Simulation summary

crystal & functional & remark & result \\
\hline
splitting of chemisorbed CHC into adsorbed C2 and a hydrogen adatom on Si-terminated MoSi2(112) with the tetragonal structure & optB88-vdW//rev-vdW-DF2 & not checked against measurements & reaction energy (each species adsorbed separately) 1.02 eV \\
gaseous WO(SiH2Cl)Cl3 & ωB97X-D3(BJ) & - & dipole moment 0.82 D \\